DFT results

optB88-vdW//rev-vdW-DF2 run on MoOI2 adsorbed on O-precovered Mo(110) with 8.0 O atoms per nm², 1.12 nm² cell (remark: the same calculation in rev-vdW-DF2 missed its lab check on clean surfaces; the layer rearranges into a higher form than its reference, and a lower one may exist; an adsorbed state may be short-lived) finished: change in adsorption energy from the clean surface (positive if weaker) = 1.80 eV
RPBE//rev-vdW-DF2 run on C2H5-precovered Ru(0001) (5.9 C2H5 per nm²) with adsorbed H2, 1.02 nm² cell (remark: the same calculation in rev-vdW-DF2 missed its lab check on clean surfaces; a stray imaginary mode, so a lower structure may lie near; an adsorbed state may be short-lived; it may split as it lands; it binds differently on the clean surface) finished: change in adsorption energy from the clean surface (positive if weaker) = 0.32 eV